Simulation summary

Within PBEsol, CaYAgS3 (C2/m) is found to have a volume of 21 Å³/atom.